DFT results

crystal & symmetry & method & optical absorption edge at 1 μm⁻¹ (direct transitions only) [eV] & computed onset–gap separation (E_onset − E_gap) [eV] & optical absorption edge at 10 μm⁻¹ (direct transitions only) [eV] & α at 589 nm (direct transitions only) [per μm] & ideal solar conversion efficiency of a 0.5 micron thick PV cell without phonon-assisted absorption [%] \\
\hline
Lu6SeO12 & R-3 & r2SCAN shifted to the HSE06 gap & 3.94 & 0.30 & 5.67 & 0.00 & 0.2 \\